DFT results

tetragonal Y₄Mg₅Ca (P4/mmm) by r²SCAN+D3(BJ) => computed E_gap 0.0 eV
monoclinic GaAl₂WHf₂ (C2/m) by HISS => computed E_gap 0.0 eV
tetragonal AlZn₇(100) slab (I4/mmm), 9.7 Å slab by HISS => computed E_gap 0.0 eV
tetragonal AuMgSr₂ (P4/mmm) by HSE06 hybrid DFT => computed E_gap 0.0 eV
NiCo₂Si₃, (112̄0)-oriented film, slab thickness ca. 8 Å, Miller indices {110} referred to the underlying cubic lattice by HSE03+SOC => computed E_gap 0.0 eV
Ba4Sr2AlGaO2 (I4/mmm) by HISS => computed E_gap 0.0 eV
tetragonal Zn₂SiO₄(101) slab (I4̄2m), 4.0 Å slab by DFT (PBEsol) => computed E_gap 2.9 eV [lab value: bulk Zn2SiO4 (willemite, R-3): band gap 5.4 eV]
CrNi2 (I4/mmm), (001) surface, 21.3 Å film by r²SCAN+rVV10 => computed E_gap 0.0 eV